DFT results

At the HSE06 level, the Pb_Ga defect in In₆Ga₂PtO₈ (Fm3̄m, cubic) (1 in 4) shows a calculated widest band gap in the vicinity of the Fermi level of 2.150 eV, a calculated HOMO-LUMO energy gap ΔEHL of 0.000 eV, a M_tot per cell of 1 μB and a highest spin magnetic moment among all atomic sites of 0.051 μB.
Measurements on undoped PbO (tetragonal, P4/nmm) find a band gap of 1.9 eV (indirect). According to HSE06, the As_Pb defect in α-PbO (1 in 16) has a calculated widest band gap in the vicinity of the Fermi level of 1.766 eV and a calculated HOMO-LUMO energy gap ΔEHL of 0.000 eV.
According to PET-OMat-S (machine-learned potential), the neutral Ir_Co defect (next to 4 Si) in IrCo₃Si₂ (Pmc2₁, orthorhombic) (24-atom cell, from the pure elements) has an E_f of 0.2 eV.
At the r2SCAN+SOC level, Sb substituting for Zr (6-fold site) in Zr3AlC2 MAX phase (P63/mmc) (1 in 18) shows a near-Fermi-level density of states (DOS, window half-width ≈ 0.4 eV) of 0.327 states/eV per atom.
According to vdW-DF, a neutral V vacancy (8-fold site) in V3O7 (Pmmn) (40-atom cell, O-rich) (remark: doubtful: it includes the strain energy of another functional's geometry) has an E_f of -0.5 eV.
At the r2SCAN level, Ni substituting for Si in Mg2SiO4 (P-3m1) (1 in 6) shows an a of 5.945 Å, a lattice constant c of 4.804 Å, a mean distance between the dopant and its 4 nearest neighbours of 1.807 Å and a volumetric strain based on volume per atom of 0.787 %.
At the PET-OMat-S (machine-learned potential) level, Ti8Co5Ir3 (I4/mmm) shows a B0 of 174 GPa.
At the HISS level, a (100)-oriented slab of HfZrSn₂S₈ (about 12 Å thick) shows a calculated smallest valence-to-conduction band gap at the same k-point of 1.758 eV.
According to PBEsol, Y₃MnAl₃SiGe (P6̄, hexagonal) has an enthalpy of formation of -0.7 eV atom⁻¹.
At the LDA level, the Ge_Si defect in YCo₂Si₂ (I4/mmm, tetragonal) (25% Ge) shows a near-Fermi-level density of states (DOS, window half-width ≈ 0.4 eV) of 0.632 states/eV per atom.
According to OFR2, the (110) surface of VPd₂Ag (P4/mmm, tetragonal) (9.8 Å film) has an E_vac − EF of 4.5 eV.
At the r2SCAN level, a rubidium dopant on a potassium site in scheelite-type KRuO4 (substituted fraction x = 1/4) shows a substitutional energy of 0.1 eV.
According to r2SCAN+SOC, BaHAt (P4/nmm, tetragonal) (remark: doubtful: it includes the strain energy of another functional's geometry) has an enthalpy of formation of -1.2 eV atom⁻¹.
At the r2SCAN level, the (101) surface of NbV₄Mn₅ (P4/mmm, tetragonal) (8.5 Å film) shows a near-Fermi-level density of states (DOS, window half-width ≈ 0.2 eV) of 0.740 states/eV per atom.
At the r2SCAN level, the Cd_Pd defect (next to 4 Cr and 8 Pd) in VCrPd₆ (P4/mmm, tetragonal) (1 in 24) shows a near-Fermi-level density of states (DOS, window half-width ≈ 0.4 eV) of 0.963 states/eV per atom, an electron spin polarization in an energy window around EF of 56.00 %, a M_tot per cell of 18.33 μB and a highest spin magnetic moment among all atomic sites of 3.560 μB.
According to r2SCAN+rVV10, a neutral Ni interstitial in MnNi5P (P4/mmm) (28-atom cell) (remark: doubtful) has a near-Fermi-level density of states (DOS, window half-width ≈ 0.4 eV) of 0.609 states/eV per atom, an electron spin polarization in an energy window around EF of 10.98 %, a M_tot per cell of 17.35 μB and a highest spin magnetic moment among all atomic sites of 3.814 μB.